- AgCs3K2Sb2 (No. 166): PBEsol lowest optical phonon at the zone centre (negative if imaginary) 34.89 cm⁻¹
- Ti3Co8Al (P3m1): MACE-MPA-0 (machine-learned potential) volume 12.3 Å³ per atom
- Nb6GaPb (Pm-3): AM05 density of states within about 0.2 eV of the Fermi level 1.499 states/eV per atom
- Zr2Hf2S7Se (Cm), at 4 GPa: PBEsol volume 21.1 Å³ per atom